DFT results

[r2SCANh] Sr4Bi6O19 (I23): mean atomic volume = 16 Å^3/atom
[DFT-r2SCAN] Nb2TiN (P4/nmm, tetragonal), (001) slab: surface energy per unit area = 1.9 J m-2
[r2SCAN+U] CrMn2SbO6 (R3, rhombohedral): formation energy from the elements = -2.0 eV per atom
[DFT-r2SCAN] 6H-TcBaO3 (P6_3/mmc, hexagonal): magnetization M = 0.0 μB per atom
[DFT-r2SCAN] Pd21Nd2As6 (Fm-3m, cubic): mean atomic volume = 17 Å^3/atom
[the study of adsorption in the RPA (on RPBE's orbitals and structures)] AlCuPd4 (C2/m, monoclinic), (100) slab: E_top − E_other for CO (RPA, most favorable other site) = 0.09 eV
[r2SCAN+rVV10] IrNi2 (Immm, orthorhombic): magnetization M = 0.8 μB per atom
[DFT-r2SCAN] cubic Mg2Ge, neutral magnesium monovacancy: M_tot(with vacancy) − M_tot(pristine) = 0.00 Bohr magnetons